Computed values

Q: What does r2SCAN meta-GGA give for interstitial carbon (C_i) in tantalum mononitride [#189] (another low site, C takes a site of N and pushes that atom out, C next to 5 Ta, host N displaced off the lattice sites, 0.02 Å from the nearest ideal N site, displaced host atom 3.7 Å away)?
A: The d_min(C-Ta) is 2.07 Å.